First-principles data

RPBE//r²SCAN+rVV10 predicts that a neutral B atom on Si's site in 4H-polytype SiC(11-20) covered by H (surface supercell of 1.07 nm²) (remark: r2SCAN+rVV10 missed its lab check; includes a rearrangement of the surface; may include the trapping of the dopant's carrier) has a segregation energy from the fifth atomic layer to the second atomic layer (negative if favourable) of 0.05 eV.